At the rev-vdW-DF2//r2SCAN+rVV10 level, the reaction O-AlMe(OiPr)* + NH2 → O-AlMe(OCMe2)* + NH3 (hydrogen abstraction by a radical; following O-H* + AlMe2(OiPr) → O-AlMe(OiPr)* + CH4; the grafted Al is bonded to one O and one OH of the surface) on (101) face of α-cristobalite (SiO$_{2}$) bearing 4.9 single silanols (≡Si–OH) per square nanometre (lateral cell size 1.63 nm²) (remark: not checked against measurements; depends by tenths of an eV on whether the radical is hydrogen-bonded; depends on whether the radical takes a hydrogen bond; the saddle may be that of another motion) shows an energy barrier relative to the adsorbed reactants of 0.09 eV and a TS energy relative to isolated reactants of -0.68 eV. According to rev-vdW-DF2//r2SCAN+rVV10, the reaction P(SiH3)3(g) + Cl* → P(SiH3)2* + SiH3Cl(g) (exchange with a surface group; the two bonds swap partners) at a surface Ge atom on Ge(111) surface covered with adsorbed chlorine (lateral cell area of 1.25 nm²) (remark: not checked against measurements; a higher saddle may lie on the way; the saddle covers only part of the step) has an activation barrier relative to the adsorbed state of 1.77 eV, an E$_{TS}$ relative to separated reactants of 1.46 eV, a barrier for the back reaction of the adsorbed products of 1.70 eV and an overall activation energy, largest rise from any state to a later one, with desorption included of 1.77 eV. At the HSE06-D3(BJ)//r2SCAN+rVV10 with a ωB97M-V cluster correction level, the etch step (*Si)(*SiH)2Si(OH) + H2O(g) + NH3(g) → (*SiH)2Si(OH)2 + *SiH + NH3(g) (H2O breaking the Si-Si back bond, with NH3 as the proton's relay) on hydrogen-terminated silicon (110) with one Si-H bond per top-layer atom (1.25 nm² slab model) (remark: r2SCAN+rVV10 missed its lab check on barriers; a higher saddle may lie on the way; the saddle covers only a later part of the step) shows an activation barrier relative to the adsorbed reactants of 1.67 eV and a TS energy relative to isolated reactants of 0.85 eV.